First-principles data

At the B3LYP level, Hg2Mg2S3Se (#160) shows a calculated electronic band gap of 1.48 eV.
According to r²SCAN, BaPbAl4Se4Te4 (C222) has a calculated electronic band gap of 2.21 eV.